Calculated properties

1. ZrV₃C₄ (Pm3̄m), in the unit cell of TaV₃C₄: PET-OMAD-S (machine-learned potential) (remark: without LO-TO splitting) highest optical phonon frequency at Γ 838 cm-1
2. TaNiCuAl (F4̄3m): SCAN near-Fermi-level density of states (DOS, window half-width ≈ 0.2 eV) 0.428 states/eV per atom, mean Fermi speed 4.788 10⁵ m/s
3. TaTiMoRh (P4mm): DFT (r2SCAN) crystallographic density Dx 11.27 g/cc, average nearest-neighbor distance ⟨dNN⟩ 2.722 angstrom, cell parameter a 3.168 angstrom, c lattice constant 6.278 angstrom, ⟨d⟩ from the Ti site to its 14 NNs 2.912 angstrom
4. Ta2NbAsP2 (Amm2), -3% uniaxial strain along [001]: MACE-MPA-0 (machine-learned potential) (remark: without LO-TO splitting) highest optical phonon frequency at Γ 306 cm-1
5. Sc₂Au₄ZnGa (P4/mmm): DFT (PBEsol) (remark: without LO-TO splitting) highest optical phonon frequency at Γ 227 cm-1
6. Pt2CuIn (Cmmm): DFT (PBEsol) compression modulus 194 GPa
7. GaAl6Sb3As4 (C2/m): DFT (r2SCAN) lowest zone-center optical phonon frequency (negative if imaginary) 38.37 cm-1
8. BaBi₂Se₄ (R3̄m): rVV10 volume 31.8 Å³/atom
9. VPt₂Al (Fm3̄m): DFT (r2SCAN) volume 14.8 Å³/atom
10. Cu₂NiI₄ (I4̄2m): PBEsol+SOC magnetic moment 0.00 μB/atom
11. In₆As₅N (P31m): BEEF-vdW volume 27.3 Å³/atom
12. ScW₅ (P2/m): DFT (r2SCAN) volume 16.4 Å³/atom
13. Zr₂CO (R3̄m): SevenNet-0 (machine-learned potential) lowest zone-center optical phonon frequency (negative if imaginary) 146.9 cm-1
14. CoIr₂Si₆ (P3̄m1): DFT (r2SCAN) crystallographic density Dx 7.877 g/cc, average nearest-neighbor distance ⟨dNN⟩ 2.362 angstrom, cell parameter a 3.917 angstrom, c lattice constant 9.705 angstrom, ⟨d⟩ from the Ir site to its 8 NNs 2.445 angstrom
15. CsLiNiF₆ (P312): hybrid DFT (HSE06) calculated minimum direct band gap 4.712 eV
16. VPd₂Cu (P4/mmm): mBEEF volume 13.4 Å³/atom
17. Na₃Sr₂CaAsSb₂ (Amm2): DFT (PBEsol) longitudinal wave velocity of the polycrystalline aggregate 4.148 km s⁻¹, polycrystalline shear wave velocity 2.521 km s⁻¹, elastic Debye temperature θD 271.1 K
18. MgZnSc4O8 (R3m): DD-r2SCANH calculated minimum direct band gap 6.904 eV
19. Ba2CN2Br2 (C2/m), -1.5% biaxial strain in the (001) plane, other dimensions held: DD-RSH-CAM+SOC calculated minimum direct band gap 6.707 eV
20. BaSrLaRuO₆ (R3): DFT (r2SCAN) (remark: not the ground state; doubtful: two programs disagree under PBEsol) largest local magnetic moment (spin contribution) 1.824 μB
21. LiZrRhPb (F4̄3m), in the unit cell of LiZrRhSn: DFT (PBEsol) lowest zone-center optical phonon frequency (negative if imaginary) 159.3 cm-1
22. Ag₃Pt₅ (Amm2), in the unit cell of Ag₃Au₅: r2SCAN+rVV10+SOC near-Fermi-level density of states (DOS, window half-width ≈ 0.2 eV) 0.758 states/eV per atom
23. Co₄PtNi (P6/mmm), pressure: 3 GPa: hybrid DFT (HSE06) calculated energy gap 0.00 eV
24. CSbO3 (R-3m): r2SCAN+D3(BJ) max. Γ phonon freq. (computed cell) 1506 cm-1